DFT results

NH2-terminated α-cristobalite SiO2(101) (4.9 NH2/nm²), band of the antisymmetric N-H stretch of NH2 bonded to Hf and Si (one mode per cell) at the reacting site after the step N-H* + HfCl4 → N-HfCl3* + HCl, A_cell = 1.6 nm² by HSE06-D3(BJ) (remark: such values missed their lab check in r2SCAN+rVV10; one of several forms of this termination; the product may have lower forms) -> ω_harm 3527 1/cm
clean Si(001)-2×1, band of the scissor of AsH2 bonded to Si (one mode per cell) at the reacting site after the step AsH3(g) → AsH2* + H* (at the two atoms of one dimer (bare Si and bare Ge)), 2.4 nm² cell by GGA-PBEsol (remark: the product may have lower forms) -> ω_harm 925 1/cm
beta-Si3N4, titanium on the silicon site next to carbon on the silicon site (Ti_Si–C_Si), charge +1, C1 symmetry, local vibrational mode: the highest of 2, mainly a stretch of N-C by HSE06 at r²SCAN's lattice -> harmonic vibrational wavenumber 1331 1/cm
hydroxylated α-Al2O3(0001) with a bridging OH density of 15.3 nm⁻², band of the Hf-O stretch of O bonded to two Al and Hf (mixed with the skeletal bend at Al bonded to six O; Al-O stretch of O bonded to two Al and Hf; one mode per cell) at the reacting site after the step O-H* + HfI4 → O-HfI3* + HI, A_cell = 1.4 nm² by r²SCAN+rVV10 (remark: such values missed their lab check in r2SCAN+rVV10; the product may have lower forms) -> ω_harm 771 1/cm, harmonic wavenumber after deuteration (H → D) 769 1/cm